Calculated properties

With transition-state theory on rev-vdW-DF2//r2SCAN+rVV10, we obtain for the reaction C2H5O* + H2O → EtOH + OH* at a full inhibitor layer of ethanol (bound by EtOH → C2H5O* + H*; 5.1 per nm²) on pristine C54-TiSi₂(001) (A = 1.57 nm², P = 10 Pa) (remark: r2SCAN+rVV10 missed its lab check on layers' densities and losses; a barrierless path may exist; other bonds change too; the loss may only thin the layer; the reference surface relaxed to a lower form; the saddle may be that of another motion; the slab has a lower form; the surface rearranged as it relaxed) a log10 of net reaction events per site per second at 150 °C, disregarding competing reactions of -0.8, a log10 of net reaction events per site per second at 250 °C, disregarding competing reactions of 0.2, a log10 of net reaction events per site per second at 350 °C, disregarding competing reactions of 0.9 and a log10 of net reaction events per site per second at 450 °C, disregarding competing reactions of 1.3.